Calculations on In2GaAs2Sb (Pmm2) with HSE12 yield a theoretical largest spacing between adjacent energy levels near the Fermi level of 0.492 eV and a theoretical E_LUMO − E_HOMO of 0.492 eV. Calculations on Se-site Cl (site 2 of 3) in SnGeSeTe (P3m1, #156) (1/9 substitution) with TM yield a theoretical largest spacing between adjacent energy levels near the Fermi level of 0.346 eV and a theoretical E_LUMO − E_HOMO of 0.000 eV. With DFT-HSE06, we obtain for Al substituting for Zn in PbSn2ZnS4 (P1) (1 in 4) a theoretical largest spacing between adjacent energy levels near the Fermi level of 1.489 eV and a theoretical E_LUMO − E_HOMO of 0.000 eV. With DFT-HSE06, we obtain for Ti-site Ca in LN-type ZnTiO3 (1/8 substitution) a theoretical largest spacing between adjacent energy levels near the Fermi level of 3.622 eV, a theoretical E_LUMO − E_HOMO of 0.509 eV, a total spin moment per cell of 2 μB and a largest on-site spin moment of 0.284 μB. In the lab, undoped ZnTiO3 (R-3) shows a band gap of 3.1 eV. With DFT-PBEsol, we obtain for Rb2PdF3Cl (Amm2, #38) a theoretical largest spacing between adjacent energy levels near the Fermi level of 1.784 eV and a theoretical E_LUMO − E_HOMO of 1.629 eV. With DD-RSH-CAM, we obtain for N-site P (next to 1 Ge and 3 Sc) in Sc6ZnGeN8 (P-42m, #111) (1/16 substitution) a theoretical largest spacing between adjacent energy levels near the Fermi level of 3.075 eV and a theoretical E_LUMO − E_HOMO of 3.075 eV. Calculations on a neutral Se antisite on the S site (site 3 of 3) in Pb8S7Se (Cmmm, #65) (32-atom host supercell) with PBE0 yield a theoretical largest spacing between adjacent energy levels near the Fermi level of 1.221 eV and a theoretical E_LUMO − E_HOMO of 1.221 eV. With DFT-HSE06, we obtain for Bi substituting for Sb in InSb (P3m1) (1 in 18) a theoretical largest spacing between adjacent energy levels near the Fermi level of 0.216 eV and a theoretical E_LUMO − E_HOMO of 0.216 eV. Measurements on undoped InSb (cubic, F-43m) find a band gap of 0.18 eV (300 K). With RS-DDH, we obtain for MgCN2 (R-3m, #166) a theoretical largest spacing between adjacent energy levels near the Fermi level of 6.106 eV and a theoretical E_LUMO − E_HOMO of 6.106 eV. With DFT-PBEsol, we obtain for Mg3N2 (Ia-3, #206) a theoretical largest spacing between adjacent energy levels near the Fermi level of 1.595 eV and a theoretical E_LUMO − E_HOMO of 1.595 eV. In the lab, it shows a band gap of 2.8 eV (anti-bixbyite). Calculations on In3Ga3Al2P8 (Pm, #6) with DSH yield a theoretical largest spacing between adjacent energy levels near the Fermi level of 2.062 eV and a theoretical E_LUMO − E_HOMO of 2.062 eV. With r2SCAN+D3(BJ)-ATM, we obtain for a neutral Cs vacancy in Cs2Pt3Te4 (Fmmm, #69) (36-atom host supercell) a theoretical largest spacing between adjacent energy levels near the Fermi level of 1.150 eV and a theoretical E_LUMO − E_HOMO of 0.000 eV. With DFT-PBEsol, we obtain for MgC2O4 (P21/c) a theoretical largest spacing between adjacent energy levels near the Fermi level of 3.463 eV and a theoretical E_LUMO − E_HOMO of 3.463 eV. With DFT-PBEsol, we obtain for F-site Cl in Cs3TeO3F3 (R3, #146) (1/9 substitution) a theoretical largest spacing between adjacent energy levels near the Fermi level of 2.414 eV and a theoretical E_LUMO − E_HOMO of 2.414 eV. With DFT-HSE06, we obtain for Ni-site Cr in La2NiPtO6 (C2/m, #12) (1/4 substitution) (remark: not the ground state) a theoretical largest spacing between adjacent energy levels near the Fermi level of 1.940 eV, a theoretical E_LUMO − E_HOMO of 0.000 eV and a total spin moment per cell of 10 μB. Calculations on InAl3N4 (Pm, #6) with r2SCAN-L yield a theoretical largest spacing between adjacent energy levels near the Fermi level of 2.421 eV and a theoretical E_LUMO − E_HOMO of 2.421 eV.